{"compound": "Rh(CH2CHCH2)3* → Rh(CH2CHCH2)2(CH2CHCH)* + H* on Rh(100)", "method": "rev-vdW-DF2", "remark": "this method missed its lab check; a bond is so stretched that an adsorbate may be little more than its pieces; it probably has a faster way to split", "ETS − EIS, with the adsorbed reactant as initial state [eV]": 0.24}
{"compound": "H2O* → OH* + H*, Ru(0001), 1.9 chd nm⁻² precoverage", "system": "1.59 nm² cell, chd: 1,3-cyclohexadiene", "method": "r²SCAN+rVV10//rev-vdW-DF2", "remark": "the same calculation in rev-vdW-DF2 missed its lab check on clean surfaces' barriers", "ETS − EIS, with the adsorbed reactant as initial state [eV]": 0.63, "reverse Ea relative to isolated adsorbed products [eV]": 1.30}
{"compound": "CHCHCCHCO* → CHCHCCHC* + O* on Ir(100)", "method": "r²SCAN+rVV10//rev-vdW-DF2", "remark": "the same calculation in rev-vdW-DF2 missed its lab check", "ETS − EIS, with the adsorbed reactant as initial state [eV]": 1.09}